Simulation summary

Calculations on the metal atom (of those within 4 Å) whose 1s level changes most at interstitial H (charge +1) in a-InZnO (In:Zn = 5:1) with HSE06 on r2SCAN geometries (remark: such values missed their lab check; a learned potential made the glass; some sites include a lasting rearrangement of the glass) yield an absolute ⁶⁷Zn C_Q (mean of 7 sites where that metal is Zn) of 27.2 MHz, a ⁶⁷Zn C_Q magnitude (min of 7 Zn sites) of 17.3 MHz, a 7-site maximum of the magnitude of C_Q = eQV_zz/h for Zn-67 where the atom in question is Zn of 55.8 MHz and a SD (1σ) of abs(C_Q) for ⁶⁷Zn over 7 Zn sites of 15.1 MHz.